First-principles data

According to PET-OMat-S (machine-learned potential), Cu6ZnBi (Pmm2) (remark: doubtful: it relaxed to a cell whose proportions differ from the given one's by over 8%; without LO-TO splitting) has a highest optical phonon frequency at Γ of 221 cm-1.